Calculated properties

The reaction RuCpEt(CO)2 → Ru(C5H5)Et(CO)* + CO (RuCpEt(CO)2 = dicarbonyl(cyclopentadienyl)(ethyl)ruthenium) on methylated amorphous SiO2 (a model of SiOCH), with 2.8 Si-CH3 and 1.4 OH per nm² (1.45 nm² cell) was studied in r2SCAN+rVV10 (remark: this method missed its lab check on barriers; one patch of a glass that a learned potential made; the slab may have a lower form), where its activation barrier (from the adsorbed state) equals 2.13 eV and its transition-state energy (relative to the separated reactants) equals 1.37 eV.

Within rev-vdW-DF2//r2SCAN+rVV10, the reaction H2S(g) → SH* + H* (dissociative adsorption) at two neighbouring rebonded atoms at a step's foot (bare Si and bare Si) on otherwise H-covered Si(001)-2×1 with rebonded SB steps (4.73 nm² cell) (remark: r2SCAN+rVV10 missed its lab check on barriers; a lower path may exist; the saddle may be that of another motion) is found to have an activation barrier (from the adsorbed state) of 0.02 eV, a transition-state energy (relative to the separated reactants) of -0.72 eV and a reverse barrier of 2.10 eV.